First-principles data

PdAl2 in Fm-3m, Mo substituting for Al, 1 in 32 / DFT (r2SCAN) (remark: doubtful) / substitution energy: 2.80 eV
AlGa2Sb3 in P31m, Te substituting for Sb (Te_Sb) (next to 4 Ga), substituted fraction x = 1/18 / DFT (PBEsol) (remark: doubtful) / substitution energy: 0.16 eV